rev-vdW-DF2 run on α-cristobalite SiO2(101) with a single-silanol density of 4.9 nm⁻², band of the rock of CH3 bonded to O (4 modes per cell) at the reacting site after the step O-Hf(OMe)3* + H2S → O-Hf(OMe)2(SH)* + MeOH (earlier: Hf(OMe)4 monomer binds at O-H and loses OMe as MeOH), slab model with a cell area of 1.6 nm² (remark: such values missed their lab check in r2SCAN+rVV10; the product may have lower forms) finished: intensity-weighted average harmonic wavenumber = 1142 cm⁻¹
rev-vdW-DF2 run on bare (110)-oriented Mo, band of the Si-Cl stretch of Cl bonded to Si (mixed with the symmetric Mo-Si stretch of Si bonded to Cl and three Mo; one mode per cell) at the reacting site after the step SiH2Cl2 → SiH2Cl* + Cl*, slab model with a cell area of 1.1 nm² (remark: such values missed their lab check in r2SCAN+rVV10; the product may have lower forms) finished: harmonic wavenumber = 564 cm⁻¹